Simulation summary

At the HSE06 level, a (11-20)-oriented VTaB4 surface (space group P6/mmm, hexagonal) (7.6 Å thick) shows a density of states within about 0.2 eV of the Fermi level of 0.203 states/eV per atom.